Simulation summary

compound  symmetry  system  method  remark  result  observed
SrIn2GeO6  P-1  -  the learned potential PET-MAD, at its own relaxed structure and not DFT's  -  MLIP-relaxed volume 14.44 A^3/atom; formation energy from a machine learning potential at its own optimized geometries -2.110 eV per atom; MLIP energy above competing phases (MLIP-relaxed structures) 102 meV per atom  -
LaV₂Cu₂  I4/mmm, tetragonal  -  DFT (r2SCAN)  -  magnetic moment 0.00 μB/atom  -
Sb2O3  C2/c  -  r2SCAN+U+rVV10  -  ρ_calc 4.92 g/cm^3  Sb2O3 (phase not stated): density = 5.67 g/cm³ (powder, white pigment, printed as relative density)
BaNiTe₃  P1̄, triclinic  -  DFT (r2SCAN)  the magnetic order is undecided  magnetic moment 0.22 μB/atom  -
GaSnSbSe5  C2/m  -  r2SCAN+rVV10  -  ρ_calc 5.14 g/cm^3; energy relative to the most stable decomposition products 128 meV per atom; atomisation energy per atom 3.20 eV per atom  -
Mn₃Pd(112) slab  P4̄m2, tetragonal  -  DFT (r2SCAN)  -  vacuum work function 4.14 eV  -
AgNOF4  P21/c  -  hybrid DFT (HSE06)  -  magnetic moment 0.00 μB/atom  -
Sr₃As₂  Cmcm, orthorhombic  -  DFT (r2SCAN)  -  magnetic moment 0.00 μB/atom  -
MoSbS₄  P1̄, triclinic  -  r2SCAN+rVV10  -  ρ_calc 4.53 g/cm^3; energy relative to the most stable decomposition products 51 meV per atom; atomisation energy per atom 4.09 eV per atom  -
Co₃Si₅  P3̄m1, trigonal  -  DFT (r2SCAN)  -  ρ_calc 5.52 g/cm^3; energy relative to the most stable decomposition products 26 meV per atom; atomisation energy per atom 5.08 eV per atom; Fermi-level density of states 0.24 per eV per atom  -
AlZrMoS5  I-4m2  -  r2SCAN+rVV10  the magnetic order is undecided  highest magnetic moment on any atom 0.15 μB; magnetization 0.01 T; absolute value of the spin polarization at E_F 50 %; E(lowest non-FM order) − E(FM) 0.0 meV per magnetic atom  -
Ti₅Cu₈Ga₃  Pmmm, orthorhombic  -  DFT (r2SCAN)  -  computed E_g 0.00 eV  -
CuMgV₂O₆  P1, triclinic  -  r2SCAN+U  -  ρ_calc 4.76 g/cm^3; energy relative to the most stable decomposition products 40 meV per atom  -
In₂Al₃N₅  P2₁, monoclinic  -  DFT (r2SCAN)  -  formation energy per atom -1.00 eV per atom  -
Cs₄Mg₃F₁₀  Cmce, orthorhombic  -  DFT (r2SCAN)  -  bulk modulus B_0 40 GPa  -
Zn₂Co₃MoS₈  P4̄3m, cubic  -  DFT (r2SCAN)  -  shear modulus of elasticity 61 GPa; Young's modulus 156 GPa  -
Hf₄NbC₄  I4/m, tetragonal  -  DFT (r2SCAN)  -  magnetic moment 0.00 μB/atom  -
Li6Mn2ON2S  Pc  -  PBE0  -  computed lowest direct bandgap 2.75 eV; ρ_calc 2.71 g/cm^3  -
Mg₂NBr  R3̄m, rhombohedral  -  hybrid DFT (HSE06)  -  computed E_g 3.29 eV  -
Ba₃RuP₃  P1, triclinic  -  DFT (r2SCAN)  -  ρ_calc 5.17 g/cm^3; energy relative to the most stable decomposition products 73 meV per atom; atomisation energy per atom 4.35 eV per atom; Fermi-level density of states 0.21 per eV per atom  -
FeCr₃TiTe₆  R3, rhombohedral  -  DFT (r2SCAN)  -  ρ_calc 6.42 g/cm^3; energy relative to the most stable decomposition products 89 meV per atom; atomisation energy per atom 3.47 eV per atom; Fermi-level density of states 0.37 per eV per atom  -
Cm₆NiSi₂  P6̄2m, hexagonal  -  DFT (r2SCAN)  -  ρ_calc 11.72 g/cm^3; energy relative to the most stable decomposition products 60 meV per atom; atomisation energy per atom 4.48 eV per atom; Fermi-level density of states 0.88 per eV per atom  -
Sr₂HfZn  P4/nmm, tetragonal  -  DFT (r2SCAN)  the magnetic order is undecided  magnetic moment 0.02 μB/atom  -
NaLi₃Hf₂S₆  C2/m, monoclinic  NM calculation  DFT (r2SCAN)  -  average volume per atom 20.3 A^3/atom  -
Mg₄Fe₄Co₂AlGe₆  Cmm2, orthorhombic  -  DFT (r2SCAN)  -  shear modulus of elasticity 41 GPa; Young's modulus 105 GPa  -
rhombohedral LaCoO₃  -  -  r2SCAN+U  -  energy of the lowest non-altermagnetic order relative to the lowest altermagnetic order -47.7 meV per magnetic atom  -
CdMn₃S₄  P4̄3m, cubic  -  DFT (r2SCAN)  -  highest magnetic moment on any atom 4.20 μB; magnetization 0.00 T; E(lowest non-FM order) − E(FM) -130 meV per magnetic atom  -
CoSn  P6₃/mmc, hexagonal  -  DFT (r2SCAN)  -  ρ_calc 8.53 g/cm^3; atomisation energy per atom 3.91 eV per atom; Fermi-level density of states 0.507 per eV per atom  -
Zr₃V₂CrAs₃  I4/mmm, tetragonal  -  DFT (PBEsol)  -  magnetic moment 0.00 μB/atom  -
Ga3CrTe6  P-31m  -  HSE06+D3  -  computed E_g 0.53 eV  -
LiLuO₂  I4₁/amd, tetragonal  -  DD-RSH-CAM with spin-orbit coupling  -  computed E_g 7.47 eV  -
YNi₂F₇  P2₁2₁2₁, orthorhombic  -  r2SCAN+U  -  ρ_calc 4.57 g/cm^3; energy relative to the most stable decomposition products 57 meV per atom  -